Computed values

SrNb4O11 (space group P6_322, hexagonal) by r2SCAN => electron density of states mass 7.8 m_e, effective density of conduction states at 300 K 5.5e+20 per cm³, distance to the next conduction band 0.00 eV, hole mass 3.5 m_e, hole density of states mass 4.1 m_e, effective density of valence states at 300 K 2.1e+20 per cm³
LiSmS2 (space group R-3m, rhombohedral) by r2SCAN => electron density of states mass 1.2 m_e, effective density of conduction states at 300 K 3.2e+19 per cm³, distance to the next conduction band 3.11 eV, hole mass 0.96 m_e, hole density of states mass 2.3 m_e, effective density of valence states at 300 K 8.5e+19 per cm³
C7H10I2N2OSe (space group P-1) by r2SCAN+rVV10 => electron density of states mass 7.0 m_e, effective density of conduction states at 300 K 4.6e+20 per cm³, distance to the next conduction band 0.02 eV, hole mass 6.4 m_e, hole density of states mass 8.1 m_e, effective density of valence states at 300 K 5.7e+20 per cm³
TlYP2Se6 (space group P2_1, monoclinic) by r2SCAN+rVV10 => electron density of states mass 1.5 m_e, effective density of conduction states at 300 K 4.7e+19 per cm³, distance to the next conduction band 0.33 eV, hole mass 1.1 m_e, hole density of states mass 1.2 m_e, effective density of valence states at 300 K 3.5e+19 per cm³
Pu3TeCl7 (space group P3m1, trigonal) by r2SCAN+rVV10 => electron density of states mass 13 m_e, effective density of conduction states at 300 K 1.2e+21 per cm³, distance to the next conduction band of its spin 0.00 eV, distance to the conduction bottom of the other spin 1.64 eV, hole density of states mass 26 m_e, effective density of valence states at 300 K 3.3e+21 per cm³
RbCdGeP2 (space group P-1, triclinic) by r2SCAN+rVV10 => electron density of states mass 0.83 m_e, effective density of conduction states at 300 K 1.9e+19 per cm³, distance to the next conduction band 0.52 eV, hole mass 1.0 m_e, hole density of states mass 1.8 m_e, effective density of valence states at 300 K 6.2e+19 per cm³
FrS2AtO8 (space group C2/m, monoclinic) by r2SCAN => electron density of states mass 2.0 m_e, effective density of conduction states at 300 K 6.9e+19 per cm³, distance to the next conduction band 0.63 eV, hole mass 8.5 m_e, hole density of states mass 12 m_e, effective density of valence states at 300 K 1e+21 per cm³
C13H10NO2P (space group C2, monoclinic) by r2SCAN+rVV10 => electron density of states mass 10 m_e, effective density of conduction states at 300 K 8.4e+20 per cm³, distance to the next conduction band 0.35 eV, hole mass 8.6 m_e, hole density of states mass 11 m_e, effective density of valence states at 300 K 8.7e+20 per cm³
amarantite (Fe2O(SO4)2·7H2O) by r2SCAN+U+rVV10 => electron density of states mass 12 m_e, effective density of conduction states at 300 K 1e+21 per cm³, distance to the next conduction band of its spin 0.07 eV, distance to the conduction bottom of the other spin 0.15 eV, hole mass 10 m_e, hole density of states mass 4.9 m_e
Rb4TlY3O8 (space group R-3m, rhombohedral) by r2SCAN => electron density of states mass 0.40 m_e, effective density of conduction states at 300 K 6.3e+18 per cm³, distance to the next conduction band 2.07 eV, hole mass 1.8 m_e, hole density of states mass 4.1 m_e, effective density of valence states at 300 K 2.1e+20 per cm³
NaFeGe2O6 pyroxene by r2SCAN+U => electron density of states mass 22 m_e, effective density of conduction states at 300 K 2.5e+21 per cm³, distance to the next conduction band of its spin 0.00 eV, hole mass 6.4 m_e, hole density of states mass 9.9 m_e, effective density of valence states at 300 K 7.8e+20 per cm³
AgAu(CN)4 (space group P2/c, monoclinic) by r2SCAN => electron density of states mass 2.2 m_e, effective density of conduction states at 300 K 8.3e+19 per cm³, distance to the next conduction band 0.00 eV, hole mass 7.8 m_e, hole density of states mass 6.3 m_e, effective density of valence states at 300 K 4e+20 per cm³
C13H13FO4S (space group P-1, triclinic) by r2SCAN+rVV10 => electron density of states mass 5.0 m_e, effective density of conduction states at 300 K 2.8e+20 per cm³, distance to the next conduction band 0.15 eV, hole mass 7.4 m_e, hole density of states mass 6.5 m_e, effective density of valence states at 300 K 4.1e+20 per cm³
Rb2KCrF6 (space group Fm-3m, cubic) by r2SCAN+U => electron density of states mass 5.9 m_e, effective density of conduction states at 300 K 3.6e+20 per cm³, distance to the next conduction band of its spin 0.03 eV, distance to the conduction bottom of the other spin 0.77 eV, hole mass 34 m_e, hole density of states mass 30 m_e
Cs3RbAu2Bi2 (space group Pm, monoclinic) by r2SCAN+rVV10 => electron density of states mass 0.30 m_e, effective density of conduction states at 300 K 4.1e+18 per cm³, distance to the next conduction band 0.29 eV, hole mass 1.7 m_e, hole density of states mass 1.8 m_e, effective density of valence states at 300 K 5.8e+19 per cm³
AgInAs2O7 (space group C2/c) by r2SCAN => electron density of states mass 0.35 m_e, effective density of conduction states at 300 K 5.1e+18 per cm³, distance to the next conduction band 1.06 eV, hole mass 9.9 m_e, hole density of states mass 9.3 m_e, effective density of valence states at 300 K 7.1e+20 per cm³